Crystal  Space group  Case  Functional  Remark  Result
AlInAs2  P3m1  -  PBEsol  -  D(E) averaged from about 0.4 eV below to about 0.4 eV above E$_{F}$ 0.221 states/eV per atom
2H-WSe$_{2}$  -  +1.5% biaxial strain in the (0001) plane  PBE+D3(BJ)  -  lowest zone-center optical phonon frequency (negative if imaginary) 24.97 cm^-1; ε$_{∞}$ (isotropic average) 13.19
Mg1 Sr1  Pm$\bar{3}$m  on the lattice of SrHg  SevenNet-l3i5 (machine-learned potential)  -  K$_{0}$ 32 GPa
As1 Na1 Ti1  P4/nmm  -  PBEsol  without LO-TO splitting  highest optical phonon frequency at Γ 303 cm^-1